DFT results

silylated SiO2 (α-cristobalite, (101) face) with 2.4 –OSi(CH₃)₃ and 2.4 residual OH per nm², surface O atom (bonded to H and Si, and to Hf of the adsorbate; 3.3 Å below the adsorbate-free surface's top heavy atom) beside intact adsorbed HfF4, at a coverage of 0.61/nm² by r2SCAN ΔSCF on r2SCAN+rVV10 geometries (remark: its lab check passed, but had no case like this; one of several forms of this termination) → O 1s BE (vs. E_vac of the adsorbate-free surface, one-point calibration to experiment) 539.08 eV, O 1s chemical shift referenced to the substrate's own O 1s line 1.81 eV, O 1s CLS in the initial-state approximation, relative to the substrate peak 1.51 eV, O 1s final-state shift vs. the substrate line 0.30 eV